{"compound": "gaseous SOF4", "system": "name: thionyl tetrafluoride", "method": "r2SCAN-D4//ωB97X-D3(BJ)", "remark": "this method's mean absolute error is over its lab check's limit", "adiabatic electron affinity [eV]": 2.64}
{"compound": "gaseous ZrI3", "system": "name: zirconium triiodide", "method": "PBE0-D3(BJ)//ωB97X-D3(BJ)", "remark": "not checked against measurements; a ground state's spin is unsure", "adiabatic electron affinity [eV]": 1.82}
{"compound": "gaseous Al(acac)2", "system": "name: bis(acetylacetonato)aluminium", "method": "r2SCAN-D4//ωB97X-D3(BJ)", "remark": "not checked against measurements; a ground state's spin is unsure", "adiabatic electron affinity [eV]": 1.06, "anion vertical detachment energy [eV]": 0.91}
{"compound": "gaseous TiCl2(OPh)", "system": "name: dichloro(phenoxo)titanium", "method": "ωB97M-V//ωB97X-D3(BJ)", "remark": "not checked against measurements", "adiabatic electron affinity [eV]": 1.79}
{"compound": "gaseous InCl2(NCMe)", "system": "name: (acetonitrile)dichloroindium", "method": "ωB97M-V//ωB97X-D3(BJ)", "remark": "not checked against measurements", "adiabatic electron affinity (the anion is in loosely held pieces) [eV]": 3.23}
{"compound": "gaseous LuCl", "system": "name: lutetium monochloride", "method": "r2SCAN-D4//ωB97X-D3(BJ)", "remark": "not checked against measurements; includes a large, rough spin-orbit shift; more diffuse functions might bind the anion more", "adiabatic electron affinity [eV]": 0.56, "anion vertical detachment energy [eV]": 0.59}
{"compound": "gaseous CHF2CF2", "system": "name: 1,1,2,2-tetrafluoroethyl radical", "method": "r2SCAN-D4//ωB97X-D3(BJ)", "remark": "this method's mean absolute error is over its lab check's limit", "adiabatic electron affinity [eV]": 1.37}
{"compound": "gaseous GaH(OSiMe3)", "system": "name: hydrido(trimethylsiloxo)gallium", "method": "ωB97M-V//ωB97X-D3(BJ)", "remark": "not checked against measurements", "adiabatic electron affinity [eV]": 1.73}
{"compound": "gaseous ZrCl3(PMe3)", "system": "name: trichloro(trimethylphosphine)zirconium", "method": "ωB97M-V//ωB97X-D3(BJ)", "remark": "not checked against measurements", "adiabatic electron affinity [eV]": 1.02}
{"compound": "gaseous WI", "system": "name: tungsten monoiodide", "method": "r2SCAN-D4//ωB97X-D3(BJ)", "remark": "not checked against measurements; includes a large, rough spin-orbit shift; a ground state's spin is unsure", "adiabatic electron affinity [eV]": 1.41}
{"compound": "gaseous TiMeCl", "system": "name: chloro(methyl)titanium", "method": "PBE0-D3(BJ)//ωB97X-D3(BJ)", "remark": "not checked against measurements; a ground state's spin is unsure", "adiabatic electron affinity [eV]": 0.78, "anion vertical detachment energy [eV]": 0.86}
{"compound": "gaseous Y(EtCp)3", "system": "name: tris(ethylcyclopentadienyl)yttrium", "method": "r2SCAN-D4//ωB97X-D3(BJ)", "remark": "not checked against measurements; more diffuse functions might bind the anion more", "adiabatic electron affinity [eV]": 0.44, "anion vertical detachment energy [eV]": 0.37}
{"compound": "gaseous Ni(CO)3(py)", "system": "name: tricarbonyl(pyridine)nickel", "method": "PBE0-D3(BJ)//ωB97X-D3(BJ)", "remark": "not checked against measurements", "adiabatic electron affinity [eV]": 0.44, "anion vertical detachment energy [eV]": 0.51}
{"compound": "gaseous CH3CH2CCCH2CH2", "method": "ωB97M-V//ωB97X-D3(BJ)", "remark": "not checked against measurements", "adiabatic electron affinity [eV]": 0.17}
{"compound": "gaseous NtBu", "system": "name: tert-butylnitrene", "method": "ωB97M-V//ωB97X-D3(BJ)", "adiabatic electron affinity [eV]": 0.28}
{"compound": "gaseous ZnEt(OiPr)", "system": "name: ethyl(isopropoxo)zinc", "method": "B2GP-PLYP-D3(BJ)//ωB97X-D3(BJ)", "remark": "not checked against measurements; the ion is at best metastable", "adiabatic electron affinity [eV]": -0.14, "anion vertical detachment energy [eV]": 0.77}
{"compound": "gaseous Mo(PMe3)2", "system": "name: bis(trimethylphosphine)molybdenum", "method": "B2GP-PLYP-D3(BJ)//ωB97X-D3(BJ)", "remark": "not checked against measurements; a ground state's spin is unsure; more diffuse functions might bind the anion more; the ion is at best metastable", "adiabatic electron affinity [eV]": -0.11, "anion vertical detachment energy [eV]": 0.21}
{"compound": "gaseous IrI4", "system": "name: iridium tetraiodide", "method": "PBE0-D3(BJ)//ωB97X-D3(BJ)", "remark": "not checked against measurements; a ground state's spin is unsure", "adiabatic electron affinity [eV]": 3.84}
{"compound": "gaseous Zr(NH2)3(NMe2)", "system": "name: triamido(dimethylamido)zirconium", "method": "PBE0-D3(BJ)//ωB97X-D3(BJ)", "remark": "not checked against measurements; more diffuse functions might bind the anion more; the ion is at best metastable", "adiabatic electron affinity [eV]": -0.51, "anion vertical detachment energy [eV]": 0.20}
{"compound": "gaseous CF3SO3H", "system": "name: trifluoromethanesulfonic acid", "method": "CCSD(T)//ωB97X-D3(BJ)", "remark": "not checked against measurements", "adiabatic electron affinity (the anion is in loosely held pieces) [eV]": 1.79, "anion vertical detachment energy (the anion is in loosely held pieces) [eV]": 5.19}
{"compound": "gaseous (SiMe2OMe)2O", "system": "name: 1,3-dimethoxytetramethyldisiloxane", "method": "ωB97M-V//ωB97X-D3(BJ)", "remark": "not checked against measurements; the ion is at best metastable", "adiabatic electron affinity (the anion is in loosely held pieces) [eV]": -0.42}
{"compound": "gaseous Mo(EtCp)H2", "system": "name: (ethylcyclopentadienyl)dihydridomolybdenum", "method": "ωB97M-V//ωB97X-D3(BJ)", "remark": "not checked against measurements; a ground state's spin is unsure", "adiabatic electron affinity [eV]": 1.07, "anion vertical detachment energy [eV]": 1.24}
{"compound": "gaseous Al(Me-amd)", "system": "name: (N,N'-dimethylacetamidinato)aluminium", "method": "B2GP-PLYP-D3(BJ)//ωB97X-D3(BJ)", "remark": "not checked against measurements; the ion is at best metastable; a dipole-bound anion wouldn't show in this basis", "adiabatic electron affinity [eV]": -0.39}
{"compound": "gaseous Rh(acac)(cod)", "system": "name: (acetylacetonato)(1,5-cyclooctadiene)rhodium", "method": "B2GP-PLYP-D3(BJ)//ωB97X-D3(BJ)", "remark": "not checked against measurements; the ion is at best metastable", "adiabatic electron affinity [eV]": -0.04, "anion vertical detachment energy [eV]": 0.77}